[r2SCAN+rVV10] perovskite CaTiO3 with 6 Nd for Ca and 6 Al for Ti in 8 formula units, one quasi-random cell, stress-free, space group Pm (remark: not checked against measurements): mean calcium–ligand distance = 2.563 angstrom, length of the shortest bond to any calcium atom = 2.367 angstrom, effective number of nearest neighbors around Ca = 9.3, maximum Ca displacement from the ideal position = 0.18 angstrom, mean neodymium–ligand distance = 2.553 angstrom, length of the shortest bond to any neodymium atom = 2.356 angstrom